DFT results

formula	space group	method	energy of formation [eV/atom]
orthorhombic Ba2ReCO3	Immm	r2SCAN	-1.71